DFT results

| formula | space group | case | method | ⟨d(Si–O)⟩ over 4 O neighbors of the defect Si [Å] | total magnetic moment (spin contribution) [μB] |
|---|---|---|---|---|---|
| HfO2 | Pca21 | Al on Hf's site next to Si on Hf's site, charge -1, C1 symmetry | r2SCAN meta-GGA | 1.661 | 0 |